Relaxed structures from a DFT study of these cases:
- Al on Ga's site with added H near the interface of amorphous Al2O3 on amorphous InGaZnO4
- Al on Ga's site near the interface of amorphous Al2O3 on amorphous InGaZnO4

They can include metastable forms and reference structures, such as a clean host or a free molecule. Learned potentials proposed many of the starting structures, and made any amorphous part.

A periodic cell (Al53Ga19In20O158Zn20), relaxed in r2SCAN:
270
Lattice="11 0 0 0 11 0 0 0 25.6374" pbc="T T T"
Ga 8.39 3.833 0.166
O 7.629 9.486 0.221
O 0.277 9.86 0.216
In 2.626 3.908 0.528
Zn 3.6 0.434 0.744
O 5.707 7.165 0.66
In 9.405 9.01 0.987
Ga 5.699 5.263 1.081
O 9.007 5.317 1.127
In 10.977 6.092 1.15
In 3.599 7.504 1.099
O 1.393 7.658 1.127
Zn 7.985 1.009 1.222
O 5.741 3.109 1.215
O 3.853 5.359 1.382
O 9.132 2.664 1.49
Zn 0.064 2.834 1.603
O 3.266 9.719 1.647
O 0.364 0.91 1.724
O 3.063 2.145 1.707
Zn 1.405 9.569 1.835
O 0.925 4.423 2.199
O 8.801 10.634 2.394
Al 5.612 1.985 2.534
O 9.61 7.536 2.54
O 5.408 0.252 2.568
O 6.4 5.529 2.859
Zn 8.43 5.821 2.951
Ga 10.383 0.27 3.126
O 4.288 7.667 3.13
O 7.268 1.809 3.184
Ga 2.821 1.977 3.506
Zn 8.795 2.887 3.455
O 0.355 9.689 3.504
In 4.171 9.855 3.573
O 1.023 6.688 3.705
O 4.636 2.641 3.884
Zn 4.969 4.66 3.916
Ga 1.325 4.847 3.975
Ga 10.695 7.937 3.972
In 7.232 10.846 4.063
O 9.308 4.5 4.246
O 2.804 0.355 4.31
Zn 2.849 7.077 4.273
In 6.004 7.285 4.31
O 1.622 2.998 4.414
O 10.073 1.485 4.46
O 3.196 5.153 4.57
O 5.942 9.338 4.617
O 7.91 6.859 4.991
Zn 1.502 10.12 5.083
O 2.878 8.784 5.153
O 8.695 10.068 5.411
O 6.2 4.17 5.458
Ga 5.564 2.446 5.577
Zn 0.068 2.975 5.669
O 6.621 1.003 5.824
O 10.609 8.134 5.769
O 0.803 4.931 5.898
In 8.254 4.948 5.971
O 5.023 6.788 6.144
In 9.675 0.57 6.433
In 2.722 4.076 6.412
O 4.036 2.323 6.605
In 8.61 8.236 6.555
Zn 0.244 6.553 6.759
O 0.744 10.761 6.751
In 3.866 8.293 6.929
O 9.624 2.66 6.985
Zn 2.634 0.925 7.068
O 1.416 2.551 7.198
O 4.132 10.413 7.267
Zn 5.618 5.419 7.418
O 9.356 6.299 7.379
O 1.688 7.695 7.626
In 6.319 10.842 7.564
O 7.361 4.452 7.804
O 6.994 8.826 7.762
Ga 0.762 9.308 7.923
O 3.97 4.505 8.025
O 8.377 0.42 8.105
In 8.036 2.568 8.51
O 6.021 1.875 8.589
Ga 4.349 2.713 8.574
O 10.066 9.06 8.643
In 0.202 3.064 8.831
Zn 8.492 5.535 9.028
O 4.158 8.342 9.028
O 3.274 1.167 9.089
Ga 3.851 10.242 9.181
O 5.894 6.137 9.291
O 1.928 9.782 9.341
O 10.901 1.128 9.552
O 9.394 3.824 9.637
Zn 2.233 7.611 9.583
In 6.277 8.181 9.647
O 5.675 10.398 9.76
O 1.676 3.907 10.013
In 9.315 10.916 9.959
Zn 1.607 0.529 10.117
O 8.286 7.085 10.225
Ga 9.959 7.908 10.156
O 4.515 3.421 10.383
Ga 4.678 5.29 10.368
O 0.463 6.929 10.379
Zn 6.088 1.239 10.521
O 8.035 1.514 10.554
O 3.189 6.423 10.765
Ga 2.857 3.017 11.208
O 9.738 9.384 11.308
In 1.186 5.337 11.605
O 2.171 1.4 11.695
In 9.171 2.832 11.733
O 3.38 9.364 11.82
O 5.894 8.496 11.947
O 5.429 5.933 12.03
Zn 7.522 6.286 11.973
Ga 4.221 7.519 11.973
O 5.218 1.219 12.216
O 10.944 3.675 12.251
O 8.115 4.538 12.386
Zn 4.988 10.33 12.4
O 2.835 4.256 12.535
O 10.112 1.06 12.756
Ga 0.932 1.261 13.039
Ga 9.799 8.955 13.111
O 8.306 7.758 13.211
Ga 2.289 9.118 13.318
Zn 4.35 4.902 13.449
O 0.548 8.279 13.41
O 3.265 7.357 13.508
O 0.578 5.615 13.641
Ga 5.933 2.035 13.665
O 7.789 2.182 13.733
Ga 6.697 8.444 13.763
O 1.537 10.753 13.904
O 5.875 3.837 14.009
Al 0.062 3.99 14.046
Al 7.753 4.065 14.049
O 6.254 10.198 14.058
O 1.01 2.52 14.326
Al 0.658 6.988 14.647
O 9.504 9.94 14.611
In 9.315 1.076 14.783
O 9.441 3.792 14.835
O 7.482 5.589 15.029
O 3.138 9.246 15.095
O 5.752 7.62 15.22
O 4.146 5.708 15.348
Al 3.665 7.521 15.325
O 5.329 1.456 15.359
O 10.226 7.243 15.621
Al 1.969 10.448 15.641
O 1.993 6.784 15.737
Al 6.195 10.937 15.665
O 3.091 3.411 15.827
Al 5.849 5.704 15.83
Al 1.425 2.523 16.077
O 0.681 4.268 16.086
Al 2.465 5.058 16.084
Al 8.659 6.495 16.051
Al 9.855 8.983 16.083
O 7.835 0.319 16.218
O 2.272 1.003 16.308
Al 4.618 2.77 16.402
O 8.206 8.253 16.361
O 0.5 9.673 16.372
O 10.551 1.871 16.456
Al 9.843 3.574 16.665
O 5.771 4.109 16.77
O 5.553 9.761 16.8
Al 6.537 8.232 16.938
O 8.093 2.803 17.248
O 8.944 5.141 17.188
O 3.987 7.676 17.296
O 6.67 6.404 17.366
Al 7.303 4.318 17.628
O 2.762 10.171 17.709
Al 7.924 1.147 17.779
O 4.324 1.937 17.917
O 2.545 5.218 17.855
Al 4.222 9.32 17.866
Al 2.664 1.056 18.147
O 1.562 2.579 18.065
Al 1.018 9.59 18.083
Al 2.764 6.88 18.337
O 10.339 3.506 18.499
O 1.399 7.948 18.547
O 10.208 9.096 18.543
Al 1.183 4.304 18.643
O 6.511 0.533 18.658
Al 10.915 1.79 18.666
O 6.776 8.512 18.721
O 0.9 0.207 18.845
O 9.349 0.809 18.763
O 0.142 5.738 18.901
Al 7.234 6.793 19.148
Al 9.48 5.036 19.232
O 7.486 4.756 19.333
O 8.973 6.832 19.334
Al 10.725 7.436 19.265
Al 5.142 1.52 19.462
O 4.592 9.364 19.652
Al 9.511 10.295 19.662
Al 6.419 9.979 19.808
O 3.392 0.89 19.892
O 3.491 6.748 19.947
O 1.921 4.234 20.338
O 5.995 2.839 20.423
O 5.985 6.412 20.363
O 0.487 1.913 20.468
O 8.03 10.169 20.531
Al 1.01 0.198 20.742
Al 6.174 4.652 20.8
Al 4.87 7.774 20.759
O 5.633 0.385 20.91
O 9.79 4.661 20.949
O 2.111 9.763 20.857
O 0.156 7.484 20.98
Al 3.796 10.482 20.976
Al 2.98 5.476 21.057
O 10.482 10.363 21.088
Al 1.349 2.999 21.489
O 6.22 8.801 21.481
O 4.402 4.571 21.634
Al 6.578 1.742 21.779
Al 0.082 5.781 21.797
Al 1.705 8.162 21.769
O 3.646 8.233 22.025
O 1.855 6.279 22.149
Al 7.628 9.589 22.15
O 8.256 2.302 22.276
O 7.203 4.839 22.322
Al 8.897 4.175 22.425
O 2.734 2.435 22.519
O 1.044 0.447 22.568
O 0.503 3.995 22.635
O 3.93 10.916 22.777
Al 4.167 3.383 22.937
Al 10.652 10.2 22.87
O 9.799 5.988 23.014
O 9.096 9.048 22.977
O 7.098 0.098 23.106
O 5.638 2.413 23.139
Al 2.525 0.828 23.349
O 0.81 8.832 23.27
O 5.033 6.398 23.598
Al 6.593 5.745 23.738
Al 4.183 7.885 23.653
Al 8.45 1.317 23.767
Al 9.284 7.444 23.759
Al 5.388 10.815 23.837
O 9.96 0.441 24.167
O 9.358 3.712 24.189
O 7.592 7.148 24.22
Al 0.142 3.891 24.319
O 5.396 9.096 24.265
O 4.078 3.508 24.696
O 2.858 8.012 24.779
O 2.172 0.481 25.003
Al 1.073 8.344 24.999
Al 5.677 2.574 25.081
O 5.095 0.85 25.209
O 7.539 1.962 25.176
O 6.706 4.606 25.154
O 1.05 5.076 25.239
O 10.314 7.594 25.202
O 0.577 2.505 25.311
Al 6.604 8.243 25.261
Al 0.453 0.686 25.473

A periodic cell (Al53Ga19In20O158Zn20, charge -1, net moment 1 μB), relaxed in r2SCAN:
270
Lattice="11 0 0 0 11 0 0 0 25.6374" pbc="T T T"
O 7.566 9.483 0.223
O 0.286 9.911 0.224
Ga 8.312 3.75 0.321
In 2.568 3.949 0.495
O 5.703 7.165 0.646
Zn 6.932 0.255 0.712
Zn 3.569 0.546 0.697
Ga 5.691 5.271 1.091
O 8.961 5.339 1.087
In 3.578 7.506 1.083
O 1.391 7.715 1.125
In 9.412 9.092 1.051
O 5.832 3.161 1.222
In 10.946 6.143 1.179
O 3.839 5.376 1.313
O 3.045 2.204 1.632
O 9.115 2.668 1.595
Zn 0.015 2.881 1.65
O 3.345 9.797 1.574
O 0.405 0.954 1.731
Zn 1.468 9.641 1.842
O 0.937 4.474 2.175
O 5.748 0.377 2.316
O 8.783 10.616 2.439
O 9.646 7.547 2.53
Al 5.807 2.119 2.608
O 6.396 5.54 2.859
Zn 8.445 5.819 2.962
Ga 10.363 0.3 3.086
O 4.295 7.695 3.086
Ga 2.847 2.031 3.434
Zn 8.854 2.881 3.501
O 0.395 9.728 3.491
In 4.275 9.888 3.47
O 7.157 2.088 3.732
O 1.056 6.723 3.693
O 4.625 2.662 3.837
Zn 4.987 4.693 3.976
Ga 1.336 4.878 3.97
Ga 10.733 7.979 3.977
O 2.899 0.358 4.131
In 7.388 10.943 4.124
O 9.361 4.553 4.248
Zn 2.877 7.122 4.283
In 6.035 7.325 4.292
O 1.631 3.009 4.359
O 6.049 9.396 4.393
O 10.096 1.475 4.473
O 3.205 5.187 4.56
O 7.933 6.888 4.991
Zn 1.604 10.193 5.035
O 2.966 8.842 5.126
Ga 5.675 2.426 5.504
O 6.166 4.218 5.521
O 8.767 10.071 5.47
Zn 0.107 2.97 5.656
O 10.655 8.13 5.777
O 6.562 0.901 5.908
O 0.839 4.923 5.886
In 8.284 4.978 5.966
O 5.053 6.831 6.122
In 2.773 4.068 6.394
In 9.768 0.558 6.486
O 4.106 2.336 6.573
In 8.655 8.243 6.588
O 0.832 10.759 6.731
Zn 0.276 6.539 6.753
In 3.867 8.296 6.947
O 9.691 2.657 7.011
Zn 2.7 0.937 7.101
O 1.467 2.545 7.177
O 4.131 10.407 7.315
Zn 5.643 5.404 7.371
O 9.394 6.305 7.393
O 1.735 7.681 7.619
In 6.33 10.836 7.657
O 7.406 4.445 7.796
O 7.014 8.825 7.787
Ga 0.799 9.295 7.893
O 3.991 4.517 8.038
O 8.408 0.428 8.13
In 8.064 2.565 8.508
O 6.047 1.881 8.628
Ga 4.383 2.718 8.551
O 10.1 9.049 8.624
In 0.223 3.066 8.799
Zn 8.517 5.528 9.026
O 3.291 1.188 9.113
O 4.176 8.331 9.06
Ga 3.85 10.23 9.222
O 5.92 6.121 9.268
O 1.933 9.774 9.351
O 10.902 1.14 9.56
O 9.417 3.822 9.649
Zn 2.244 7.605 9.589
In 6.299 8.16 9.653
O 5.658 10.407 9.839
O 1.689 3.892 10.013
In 9.317 10.916 9.98
Zn 1.605 0.531 10.105
Ga 9.983 7.901 10.137
O 8.311 7.07 10.238
Ga 4.687 5.282 10.326
O 4.537 3.413 10.384
O 0.487 6.924 10.393
Zn 6.085 1.29 10.55
O 8.037 1.516 10.583
O 3.196 6.4 10.767
Ga 2.877 2.994 11.189
O 9.769 9.368 11.31
In 1.212 5.321 11.599
O 2.172 1.387 11.7
In 9.193 2.847 11.701
O 3.384 9.349 11.824
O 5.436 5.918 12.014
Zn 7.528 6.267 11.961
Ga 4.224 7.502 11.97
O 5.895 8.479 11.972
O 5.206 1.223 12.245
O 10.956 3.674 12.254
Zn 5.021 10.322 12.34
O 8.121 4.524 12.403
O 2.838 4.217 12.54
O 10.112 1.073 12.773
Ga 0.936 1.263 13.04
Ga 9.8 8.928 13.101
O 8.308 7.735 13.228
Ga 2.295 9.115 13.318
Zn 4.357 4.888 13.418
O 0.555 8.271 13.427
O 3.267 7.348 13.511
Ga 5.922 2.03 13.692
O 0.611 5.597 13.658
O 7.774 2.174 13.786
Ga 6.694 8.433 13.763
O 1.532 10.747 13.911
O 5.87 3.836 14.032
Al 0.06 3.982 14.035
Al 7.755 4.046 14.058
O 6.263 10.188 14.064
O 0.997 2.513 14.346
O 9.495 9.926 14.598
Al 0.665 6.977 14.652
In 9.31 1.06 14.781
O 9.451 3.8 14.845
O 7.478 5.566 15.045
O 3.122 9.231 15.11
O 5.747 7.6 15.226
O 4.133 5.692 15.348
Al 3.659 7.505 15.323
O 5.321 1.441 15.386
O 10.222 7.229 15.616
Al 1.951 10.436 15.645
Al 6.195 10.922 15.666
O 3.08 3.396 15.844
Al 5.835 5.677 15.822
O 1.988 6.776 15.757
Al 8.658 6.482 16.046
Al 1.416 2.517 16.091
O 0.679 4.261 16.133
Al 2.464 5.047 16.091
Al 9.841 8.968 16.06
O 7.836 0.299 16.227
O 2.254 0.991 16.32
Al 4.605 2.753 16.419
O 8.2 8.234 16.368
O 0.477 9.662 16.381
O 10.542 1.865 16.482
Al 9.839 3.572 16.667
O 5.751 4.093 16.785
O 5.543 9.746 16.797
Al 6.521 8.209 16.931
O 8.082 2.801 17.242
O 8.938 5.14 17.199
O 3.975 7.662 17.299
O 6.654 6.38 17.371
Al 7.29 4.317 17.624
O 2.74 10.16 17.718
Al 7.905 1.145 17.777
O 4.302 1.929 17.939
O 2.542 5.209 17.865
Al 4.203 9.308 17.851
O 1.548 2.572 18.075
Al 0.996 9.58 18.092
Al 2.642 1.048 18.155
Al 2.746 6.875 18.336
O 10.321 3.507 18.507
Al 10.89 1.786 18.645
Al 1.159 4.304 18.625
O 1.382 7.942 18.567
O 10.196 9.091 18.573
O 6.492 0.528 18.651
O 6.751 8.495 18.715
O 0.872 0.203 18.84
O 9.326 0.809 18.765
O 0.122 5.745 18.888
Al 7.21 6.78 19.147
Al 9.464 5.04 19.217
O 7.475 4.733 19.336
O 8.947 6.829 19.339
Al 10.701 7.434 19.279
Al 5.125 1.508 19.48
O 4.561 9.341 19.638
Al 9.485 10.299 19.666
Al 6.389 9.963 19.794
O 3.34 0.886 19.901
O 3.467 6.739 19.951
O 1.877 4.244 20.342
O 5.957 6.382 20.351
O 0.449 1.915 20.457
O 5.997 2.796 20.46
O 7.998 10.168 20.518
Al 0.979 0.2 20.728
Al 4.852 7.758 20.747
Al 6.16 4.618 20.793
O 5.573 0.346 20.883
O 9.776 4.702 20.948
O 2.069 9.752 20.85
O 0.114 7.47 21.007
Al 3.761 10.465 20.954
Al 2.956 5.468 21.057
O 10.448 10.371 21.096
Al 1.307 3 21.479
O 6.209 8.769 21.462
O 4.382 4.563 21.631
Al 6.6 1.653 21.831
Al 0.065 5.776 21.819
Al 1.67 8.169 21.778
O 3.622 8.244 22.011
Al 7.594 9.609 22.145
O 1.837 6.277 22.159
O 8.269 2.333 22.254
O 7.192 4.849 22.31
Al 8.875 4.188 22.395
O 1.014 0.465 22.541
O 2.702 2.457 22.503
O 0.451 3.98 22.641
O 3.873 10.926 22.761
Al 4.154 3.37 22.927
Al 10.615 10.24 22.883
O 6.986 0.093 23.01
O 9.062 9.069 22.997
O 5.62 2.402 23.135
O 9.789 5.937 23.09
Al 2.482 0.856 23.317
O 0.772 8.853 23.275
O 5.027 6.417 23.59
Al 4.151 7.89 23.638
Al 6.58 5.741 23.728
Al 5.352 10.814 23.75
Al 9.279 7.454 23.771
Al 8.708 1.722 23.881
O 10.003 0.529 24.184
O 9.317 3.542 24.2
O 7.581 7.151 24.202
O 5.366 9.105 24.247
Al 0.102 3.938 24.335
O 4.065 3.476 24.693
O 2.832 8.028 24.76
O 2.162 0.535 24.974
Al 1.05 8.387 25.015
Al 5.717 2.638 25.052
O 6.685 4.581 25.114
O 5.197 0.804 25.219
O 7.509 1.95 25.187
O 0.99 5.157 25.214
O 10.268 7.663 25.229
Al 6.562 8.213 25.212
O 0.59 2.575 25.335
Al 0.455 0.743 25.505

A periodic cell (Al53Ga19In20O158Zn20), relaxed in r2SCAN:
270
Lattice="11 0 0 0 11 0 0 0 25.6374" pbc="T T T"
O 7.564 9.485 0.248
O 0.282 9.916 0.247
Ga 8.319 3.745 0.328
In 2.577 3.955 0.5
Zn 6.914 0.255 0.702
Zn 3.562 0.551 0.692
O 5.712 7.176 0.671
Ga 5.699 5.281 1.098
O 8.97 5.333 1.102
In 3.586 7.509 1.089
O 1.397 7.719 1.141
In 9.412 9.095 1.061
O 5.843 3.167 1.238
In 10.95 6.146 1.174
O 3.847 5.379 1.338
O 3.052 2.208 1.64
O 9.118 2.666 1.615
O 3.351 9.809 1.589
O 0.416 0.962 1.747
Zn 0.02 2.888 1.651
Zn 1.475 9.646 1.847
O 0.933 4.482 2.192
O 5.768 0.376 2.34
O 9.65 7.546 2.544
O 8.8 10.604 2.479
Al 5.82 2.12 2.618
O 6.404 5.555 2.877
Zn 8.454 5.815 2.962
Ga 10.377 0.307 3.099
O 4.308 7.707 3.096
Ga 2.859 2.033 3.439
Zn 8.86 2.884 3.512
O 0.408 9.732 3.505
In 4.291 9.898 3.474
O 1.067 6.728 3.72
O 7.162 2.093 3.758
O 4.637 2.666 3.846
Zn 4.993 4.694 3.975
Ga 1.349 4.883 3.977
Ga 10.743 7.986 3.981
In 7.4 10.945 4.14
O 2.916 0.365 4.151
O 9.351 4.556 4.269
Zn 2.889 7.129 4.285
In 6.042 7.334 4.296
O 1.653 3.014 4.376
O 6.054 9.405 4.423
O 10.109 1.474 4.497
O 3.216 5.192 4.569
O 7.931 6.905 5.019
Zn 1.617 10.196 5.037
O 2.975 8.845 5.135
Ga 5.695 2.428 5.507
O 6.169 4.226 5.531
O 8.769 10.08 5.506
Zn 0.116 2.965 5.66
O 10.655 8.131 5.782
O 6.595 0.914 5.933
O 0.846 4.916 5.897
In 8.274 4.995 5.974
O 5.062 6.836 6.127
In 2.783 4.049 6.383
In 9.778 0.558 6.514
O 4.125 2.327 6.576
In 8.671 8.249 6.611
Zn 0.285 6.539 6.744
O 0.837 10.754 6.73
In 3.879 8.3 6.947
O 9.709 2.646 7.03
Zn 2.721 0.934 7.104
O 1.479 2.533 7.181
O 4.147 10.406 7.313
Zn 5.64 5.402 7.377
O 9.403 6.304 7.399
O 1.743 7.683 7.614
In 6.35 10.835 7.667
O 7.416 4.445 7.803
O 7.025 8.82 7.799
Ga 0.808 9.294 7.893
O 3.989 4.511 8.025
O 8.424 0.424 8.161
In 8.073 2.567 8.52
O 6.06 1.888 8.639
Ga 4.395 2.721 8.554
O 10.107 9.045 8.61
In 0.235 3.059 8.804
Zn 8.529 5.525 9.036
O 3.313 1.178 9.113
O 4.186 8.332 9.056
Ga 3.867 10.228 9.221
O 5.916 6.119 9.269
O 1.945 9.77 9.344
O 10.935 1.113 9.512
Zn 2.246 7.603 9.584
O 9.431 3.82 9.652
In 6.298 8.155 9.661
O 5.687 10.401 9.815
O 1.687 3.902 10.011
In 9.341 10.95 10.022
Zn 1.631 0.524 10.109
Ga 9.981 7.908 10.128
O 8.309 7.079 10.228
Ga 4.689 5.289 10.343
O 4.532 3.423 10.38
O 0.48 6.925 10.376
Zn 6.093 1.28 10.553
O 8.045 1.532 10.589
O 3.197 6.411 10.765
Ga 2.875 3.009 11.194
O 9.756 9.373 11.298
In 1.199 5.327 11.602
O 2.172 1.399 11.693
In 9.186 2.861 11.732
O 3.389 9.366 11.817
O 5.436 5.931 12.016
Zn 7.528 6.29 11.973
Ga 4.225 7.513 11.97
O 5.9 8.487 11.957
O 5.21 1.227 12.238
O 10.96 3.674 12.264
O 8.12 4.547 12.397
Zn 5.009 10.33 12.38
O 2.839 4.237 12.536
O 10.112 1.058 12.738
Ga 0.932 1.266 13.032
Ga 9.802 8.948 13.101
O 8.307 7.758 13.214
Ga 2.295 9.126 13.316
Zn 4.353 4.899 13.433
O 0.551 8.284 13.41
O 3.265 7.363 13.505
O 0.591 5.617 13.641
Ga 5.929 2.039 13.685
O 7.785 2.186 13.752
Ga 6.695 8.443 13.768
O 1.534 10.756 13.905
O 5.874 3.844 14.018
Al 0.069 3.997 14.059
Al 7.752 4.066 14.055
O 6.255 10.198 14.061
O 0.989 2.508 14.338
Al 0.657 6.992 14.644
O 9.496 9.943 14.596
In 9.313 1.077 14.777
O 9.44 3.802 14.839
O 7.476 5.589 15.035
O 3.127 9.246 15.102
O 5.746 7.616 15.223
O 4.135 5.707 15.343
Al 3.656 7.52 15.324
O 5.323 1.456 15.376
O 10.217 7.246 15.609
Al 1.956 10.449 15.645
O 1.985 6.788 15.742
Al 6.191 10.935 15.668
O 3.081 3.411 15.834
Al 5.837 5.698 15.826
Al 8.655 6.498 16.049
Al 1.416 2.526 16.084
O 0.674 4.273 16.08
Al 2.459 5.06 16.084
Al 9.841 8.985 16.064
O 7.833 0.317 16.219
O 2.259 1.005 16.315
Al 4.605 2.768 16.415
O 8.197 8.254 16.362
O 0.48 9.675 16.375
O 10.54 1.877 16.473
Al 9.829 3.58 16.665
O 5.755 4.109 16.776
O 5.54 9.759 16.798
Al 6.524 8.227 16.936
O 8.082 2.812 17.242
O 8.936 5.15 17.194
O 3.97 7.672 17.297
O 6.657 6.398 17.369
Al 7.289 4.326 17.627
O 2.741 10.172 17.711
Al 7.907 1.155 17.776
O 4.307 1.945 17.934
O 2.528 5.22 17.858
Al 4.201 9.318 17.855
O 1.547 2.589 18.066
Al 0.996 9.592 18.088
Al 2.645 1.062 18.152
Al 2.744 6.883 18.34
O 10.325 3.52 18.502
Al 10.892 1.797 18.648
Al 1.164 4.313 18.647
O 1.383 7.955 18.569
O 10.196 9.103 18.566
O 6.493 0.54 18.652
O 6.752 8.508 18.719
O 0.877 0.214 18.84
O 9.329 0.819 18.763
O 0.127 5.754 18.901
Al 9.465 5.053 19.22
Al 7.211 6.793 19.151
O 7.476 4.747 19.337
O 8.95 6.841 19.335
Al 10.703 7.447 19.282
Al 5.129 1.525 19.479
O 4.56 9.353 19.642
Al 9.486 10.308 19.665
Al 6.389 9.977 19.798
O 3.345 0.903 19.897
O 3.468 6.744 19.953
O 1.888 4.248 20.352
O 5.96 6.396 20.358
O 0.454 1.926 20.456
O 5.998 2.811 20.466
O 7.999 10.179 20.521
Al 0.98 0.209 20.728
Al 6.163 4.633 20.801
Al 4.852 7.77 20.75
O 5.575 0.362 20.887
O 2.076 9.766 20.861
O 9.775 4.715 20.951
O 0.114 7.486 21.012
Al 3.765 10.486 20.953
Al 2.959 5.48 21.068
O 10.45 10.378 21.096
Al 1.31 3.005 21.488
O 6.206 8.785 21.471
O 4.387 4.58 21.649
Al 6.602 1.667 21.834
Al 0.062 5.789 21.82
Al 1.672 8.179 21.783
O 3.622 8.237 22.021
Al 7.597 9.619 22.148
O 1.832 6.284 22.165
O 8.273 2.343 22.262
O 7.196 4.858 22.321
Al 8.88 4.195 22.401
O 1.009 0.48 22.544
O 2.704 2.465 22.517
O 0.442 3.981 22.646
O 3.875 10.934 22.766
Al 4.157 3.379 22.936
Al 10.616 10.248 22.884
O 6.993 0.105 23.02
O 9.064 9.078 23.005
O 5.623 2.41 23.146
O 9.794 5.944 23.101
Al 2.48 0.86 23.32
O 0.775 8.864 23.287
O 5.033 6.427 23.63
Al 4.154 7.899 23.647
Al 6.587 5.748 23.739
Al 9.283 7.463 23.777
Al 5.355 10.823 23.751
Al 8.705 1.721 23.885
O 10.004 0.533 24.197
O 9.319 3.545 24.217
O 7.588 7.157 24.219
Al 0.106 3.939 24.341
O 5.368 9.117 24.261
O 4.072 3.484 24.706
O 2.836 8.04 24.776
O 2.156 0.532 24.978
Al 1.053 8.397 25.023
Al 5.722 2.648 25.061
O 6.692 4.588 25.131
O 5.198 0.81 25.23
O 7.512 1.954 25.201
O 0.999 5.155 25.224
O 10.271 7.669 25.242
Al 6.562 8.217 25.221
O 0.594 2.579 25.348
Al 0.451 0.747 25.511
